r2SCAN+rVV10 run on 2H-MoSe2, gold interstitial defect (Au_i) (remark: this charge state isn't settled) finished: Bader charge of the Au atom in charge state -1 = -0.04 e
HISS run on V_O defect in the vicinity of the interface between Al2O3 and the In-terminated (001) surface of InP, 0.1 Å into the amorphous Al2O3 from interface 1, the upper cation-terminated (001) face of InP against Al2O3, at a site bonded to 1 Al + 2 In (remark: one site in one model; one charge is only metastable; includes a wider rearrangement of the stack; a charge may be bound only by the small cell; the same calculation in HSE06 missed its lab check) finished: defect transition level (0/-1) above E_V of InP = 2.03 eV, defect transition level (-1/-2) above E_V of InP = 2.50 eV